Computed values

We ran r2SCAN+rVV10 on m-ZrO2 (P21/c) with Si on 12.5% of cation sites, layered dopant ordering in contiguous cation planes normal to the polar-phase c axis (stress-free, Zr28Si4O64 cell) (remark: the monoclinic phase is strongly distorted) and found that its εr^S (static, mean) is 19.7, its lowest principal static dielectric constant at constant strain is 16.5, its intermediate principal low-frequency dielectric constant at constant strain, ionic plus electronic is 19.5 and its largest eigenvalue of the static dielectric tensor at fixed strain is 23.1.

When an extra W atom in amorphous Ti37Al27C36 (relaxed from the largest voids, mean over sites) is calculated with DFT (r2SCAN) (remark: a learned potential made the glass), the m_W at the transition state (TS) of the lowest-barrier hop is 0.0 μ_B and the nearest-neighbor distance of W at the saddle point of the lowest-barrier hop is 2.22 Å.

We ran scalar-relativistic r2SCAN on a single gas-phase pair of neutral B and Si atoms (lowest electronic state found, the interaction energy over the bare nuclei's repulsion) (remark: not checked against measurements) and found that its φ(r = 1.3 Å) is 0.00521, its φ(r = 1.4 Å) is 0.00139, its φ(r = 1.5 Å) is -0.00140 and its φ(r = 1.6 Å) is -0.00378.

When O on P's site in zinc-blende BP (F-43m) (charge +1, no free-carrier scattering) is calculated with HSE06 (partly with r2SCAN force constants) + T-matrix and Boltzmann transport (remark: the same calculation in r2SCAN missed its lab check on dopants that give free carriers), the κL at room temperature with 1 × 10¹⁷ defects/cm³ is 534 W/mK, the lattice thermal conductivity at room temperature for a defect concentration of 1 × 10¹⁸ cm⁻³ is 523 W/mK, the lattice thermal conductivity (LTC) with 1 × 10^19 defects/cm^3 at room temperature is 443 W/mK, the lattice thermal conductivity κL (300 K, 1e20 defects/cm³) is 228 W/mK and the kL (300 K, defect conc. 1e21 cm⁻³) is 78.5 W/mK.

We ran ωB97M-V//ωB97X-D3(BJ) on the gas-phase dissociative electron attachment e⁻ + NH3 → NH2 + H⁻ (remark: not checked against measurements) and found that its minimum energy thermochemically required for the reaction at 0 K is 3.78 eV.

We ran CCSD(T)//ωB97X-D3(BJ) on the gas-phase ion-pair formation e⁻ + AsCl2(OEt) → AsCl2⁻ + OEt⁺ (rearranged) + e⁻ (remark: not checked against measurements; a ground state's spin is unsure) and found that its minimum energy thermochemically required for the reaction at 0 K is 7.81 eV.

We ran rev-vdW-DF2 on an ordered monolayer of the thiol C10H5F17S (R-SH → RS* + ½ H2, R = 1H,1H,2H,2H-perfluorodecyl) on clean silver (111) surface (3.47 molecules per nm², 1 per cell) (remark: without the metal adatoms that real thiolates bind) and found that its count of tail torsion angles in the gauche state is 0 per cell, its average number of bonds formed with the substrate is 3 per molecule and its average S–Ag bond length (molecule–surface) is 2.68 Å.

We ran DFT (r2SCAN) on wurtzite AlN with Mg on 8.33% of the cation sites and Hf on 8.33% of the cation sites ((0001) film at +2% biaxial strain, one quasi-random Al40Mg4Hf4N48 cell) (remark: not checked against measurements) and found that its ε11^S (static, ⊥ c) is 8.69 and its static k value along c at fixed strain is 11.52.

We ran r2SCAN+rVV10 on the etch step (*N)2(*NH)SiF + PF3(g) → (*N)2SiF2 + *NH(PF2) (PF3 breaking the Si-N back bond (to *NH)) on β-Si3N4(0001) surface with 6.0 NH2 and 6.0 NH groups per nm² (1.50 nm² cell) (remark: not checked against measurements) and found that its E(product) − E(separated reactants) is 2.56 eV.

When HCOOH adsorbed on bare Mo(110) (1.12 nm² cell) is calculated with r2SCAN+rVV10, the non-dissociative adsorption energy (negative if bound) is -1.94 eV.

When MoSi2 (I4/mmm) (C11b structure, under a constant hydrostatic tension of 2 GPa, in tension along [001], other stresses relaxed, stress and strain counted from the hydrostatic state) is calculated with DFT (r2SCAN) (remark: not checked against measurements; in r2SCAN an instability sets in before the peak), the theoretical tensile strength, taken at the first true-stress peak is 36.1 GPa and the nominal tensile strain at the stress maximum is 17.5 %.

When an O atom (in F4HOW; bonded to H and W, and to Ga of the surface) of the adsorbed product of the step O-WF5* + H2O → O-WF4(OH)* + HF (earlier: WF6 binds at O-H and loses F as HF) on a-InGaZnO4 (6.9 OH/nm²) (coverage 0.86 per nm²) is calculated with PBEsol ΔSCF on r2SCAN+rVV10 geometries (remark: its lab check passed, but had no case like this; one small patch, and a learned potential made the glass; the surface is metastable, as it has a lower form; the product may have lower forms), the EB(O 1s) (adsorbate-free surface E_vac = 0, calibrated to one experimental line) is 537.64 eV and the EB(O 1s) − EB(substrate O 1s) is 2.99 eV.

We ran ωB97M-V//ωB97X-D3(BJ) on the gas-phase electron-impact dissociative ionization SiF3(OH) + e⁻ → F⁺ + SiF2(OH) + 2e⁻ (remark: not checked against measurements) and found that its minimum energy thermochemically required for the reaction at 0 K is 24.47 eV.

When Ca on Ge's site in diamond-cubic Ge (Fd-3m) (charge -2, Ca relaxed off the site, like an interstitial beside a vacancy) is calculated with hybrid DFT (HSE06) (remark: its small supercell probably lowers the symmetry; from a small supercell, whose images affect the defect strongly), the on-site IFC of Ca (softest axis) is 3.4 eV/Å², the Ca self-force constant in the principal direction of intermediate stiffness is 3.9 eV/Å² and the on-site force constant of Ca along the stiffest direction is 9.1 eV/Å².

We ran ωB97M-V with measured sublimation enthalpies and rev-vdW-DF2's formation energy of the solid on the reaction Ni(dmap)2(g) + 2/3 Si3H8(g) → NiSi2(s) + CH3N(CH3)CH2C(CH3)O(g) + CH3CHCH2(g) + CH3NCH2(g) + 8/3 H2(g) + H2O(g) (dmap: 1-dimethylamino-2-propoxide) (remark: this method missed its lab check) and found that its change in enthalpy on reaction, ΔH, at 298 K is -0.45 eV.

When Al(C2H5)2Cl(ads) → Al(C2H5)Cl(ads) + C2H5(ads) on γ-TiAl(110) with Al termination is calculated with rev-vdW-DF2 (remark: this method missed its lab check), the activation energy from the adsorbed reactant is 0.07 eV and the ETS relative to the gas-phase reactant is -1.42 eV.

We ran DFT (r2SCAN) on substitutional F at the O site in a-InGaZnO with In:Ga:Zn = 5:1:3 (at an O site originally bonded to Ga at 1.88 Å, In at 2.16 Å, In at 2.18 Å, In at 2.23 Å) (remark: a learned potential made the glass; not checked against measurements; one site in one model) and found that its energy change on filling the oxygen vacancy from ½F2 (charge 0 before and +1 after, Fermi level at the conduction band edge, negative if favourable) is -5.11 eV and its energy change on filling the oxygen vacancy from ½F2 (charge +2 before and +1 after, Fermi level at the conduction band edge, negative if favourable) is -3.92 eV.

We ran ωB97M-V without VV10//ωB97X-D3(BJ) on gaseous GeMe3(NEt2) (name: (diethylamino)trimethylgermane) and found that its μ is 0.44 D.

When the gas-phase reaction Si(CH3)3(N(C(CH3)(NCH3))(CH3)) → HMe-amd + Si(CH2)(CH3)2 (HMe-amd: N,N'-dimethylacetamidine) is calculated with rev-vdW-DF2//PBE0-D3(BJ) (remark: not checked against measurements), the enthalpy of reaction at 298 K is 243.6 kJ/mol.

When Se on O's site in monoclinic HfO2 (P21/c) (on the O site with 4 Hf neighbours at a mean 2.20 Å, net spin 1 μB at charge +5 and 0 μB at charge +4) is calculated with hybrid DFT (HSE06) (remark: it has rearranged away from the named sites; one charge is never the lowest (negative U); an unsure charge correction; the host also self-traps holes; such energies were too low in their lab check), the vertical optical ionization energy, hole to the valence band, initial charge state +5 is 1.00 eV.

When the Σ51 (117)[1-10] symmetric tilt grain boundary in rock-salt HfN is calculated with DFT (r2SCAN) (remark: may depend on the cell's size), the radius of the largest empty sphere, measured to the nearest atom center is 2.31 Å.

We ran DFT (r2SCAN) on the (11-21)[1-100] symmetric tilt grain boundary in AlB2-type TiB2 (remark: not checked against measurements) and found that its W_sep is 5.33 J m⁻².

When a Ga atom (bonded to 4 O; 3.81 Å from the defect) at an O vacancy (charge 0; the missing O was bonded to 4 Ga; nearest metals Ga at 1.3 Å, Ga at 1.6 Å, Ga at 2.3 Å, Ga at 2.3 Å and Ga at 3.4 Å) in In-Ga-O in the amorphous phase (In:Ga at. ratio 1:5) is calculated with DFT (r2SCAN) (remark: such values missed their lab check; a learned potential made the glass), the gallium-71 quadrupolar coupling C_Q is 22.4 MHz and the ηQ is 0.69.

We ran r2SCAN + T-matrix and Boltzmann transport on the point defect H_{i} in silicon-I (charge -1, no free-carrier scattering, 1e20 defects/cm³) (remark: this method missed its lab check on dopants that give free carriers) and found that its ⟨τph-def⁻¹⟩ at 1 THz (IFC perturbation only) is 0.020 ns⁻¹, its ⟨τph-def⁻¹⟩ at 1.5 THz (IFC perturbation only) is 0.11 ns⁻¹, its ⟨τph-def⁻¹⟩ at 2 THz (IFC perturbation only) is 0.41 ns⁻¹, its ⟨τph-def⁻¹⟩ at 3 THz (IFC perturbation only) is 8.3 ns⁻¹, its ⟨τph-def⁻¹⟩ at 4 THz (IFC perturbation only) is 85 ns⁻¹ and its ⟨τph-def⁻¹⟩ at 6 THz (IFC perturbation only) is 45 ns⁻¹.